crystal  space group  system  theory  remark  result  measured
GaAlNAs  P3m1, no. 156  Si_Ga center (4-fold site), substituted fraction x = 1/8  r2SCAN  doubtful  average DOS within approximately ±0.4 eV of the Fermi level 0.088 states/eV per atom  -
zirconium(III) bromide  P6_3/mcm, no. 193  Hf_Zr center, substituted fraction x = 1/6  PBE+D3(BJ)  -  average DOS within approximately ±0.4 eV of the Fermi level 0.301 states/eV per atom  -
IrNiGe2  Pmn2_1, no. 31  -  PW91  -  average DOS within approximately ±0.4 eV of the Fermi level 0.258 states/eV per atom  -
Ge2SbGaTe5  P3m1, no. 156  -  rVV10  -  average DOS within approximately ±0.4 eV of the Fermi level 0.400 states/eV per atom  -
CuRh2S4  I4_1/amd, no. 141  V_S (q = 0) center, 28-atom supercell  PW91  -  average DOS within approximately ±0.4 eV of the Fermi level 0.459 states/eV per atom  -
L12 NbRu3  -  V_Ru (q = 0) center, 32-atom supercell  WC  -  average DOS within approximately ±0.4 eV of the Fermi level 1.119 states/eV per atom  -
EuCo2Al9  P6/mmm, no. 191  V_Co (q = 0) center, 24-atom supercell  PBE  doubtful  average DOS within approximately ±0.4 eV of the Fermi level 0.594 states/eV per atom; spin polarization near EF 46.82 %  -
Ti7CN6  R-3m, no. 166  -  optB86b-vdW  -  average DOS within approximately ±0.4 eV of the Fermi level 0.385 states/eV per atom  -
MgCu2  R-3m, no. 166  Fe_Cu center (site 2 of 2), 25% Fe-doped, under -1.5% (111) epitaxial strain  PBEsol  -  average DOS within approximately ±0.4 eV of the Fermi level 0.798 states/eV per atom; spin polarization near EF -56.95 %; total magnetic moment per cell 2.191 μB; maximum site-projected spin moment 2.219 μB  -
SnGe3  P3m1, no. 156  P_Sn center (next to 1 Ge and 3 Sn), with 16.7% phosphorus  r2SCAN  -  average DOS within approximately ±0.4 eV of the Fermi level 0.168 states/eV per atom  -
AlZn3  P6_3/mmc, no. 194  -  PBEsol  -  average DOS within approximately ±0.4 eV of the Fermi level 0.307 states/eV per atom; ΔH_mix from the P63/mmc end members Al and Zn 49.33 meV/atom  -
bcc elemental iron  Im-3m, no. 229  -  LDA  doubtful: the cell isn't fully relaxed  average DOS within approximately ±0.4 eV of the Fermi level 0.984 states/eV per atom; spin polarization near EF 33.94 %; Hill shear modulus 135.0 GPa; VRH Young's modulus 350.1 GPa; elastic stiffness constant C11 397.1 GPa; elastic stiffness constant C12 232.2 GPa  shear modulus 81.6 GPa (bcc), Young's modulus 211 GPa (ferrite (bcc), 293 K, dynamic technique), C11 237 GPa (α, bcc, single crystal, 298 K), C12 140 GPa (α, 298 K)